Calculated properties

With MACE-MPA-0 (machine-learned potential), we obtain for CoFe in #38 a min. optical phonon freq. at Γ (imag. as negative) of 62.41 cm^-1.
Calculations on HfLa$_{2}$MgO$_{6}$ in #146 with PBEsol yield a low-frequency dielectric constant of 56.3.
Calculations on AuNbTa in #129 with r2SCAN yield a ρ × λ parallel to the c axis of 14.26 10⁻¹⁶ Ω m².
With PBEsol, we obtain for W5Ag in Cmmm (-2% biaxial strain in the (001) plane) a min. optical phonon freq. at Γ (imag. as negative) of 54.31 cm^-1.